At the r2SCAN meta-GGA level, hexagonal LiAl2O6H6Br (space group No. 193) shows a r2SCAN gap without the coupling of 5.21 eV.

At the r2SCAN meta-GGA level, trigonal cesium sodium thorium fluoride CsNaThF6 (space group No. 147) shows a r2SCAN gap without the coupling of 7.37 eV.